Computed values

LDA predicts that As$_{5}$Ga$_{2}$In$_{4}$P (space group Cm, No. 8) has an In$_{2}$GaP$_{3}$–In$_{2}$GaAs$_{3}$ mixing energy (Imm2 endmembers as reference) of 5.191 meV/atom.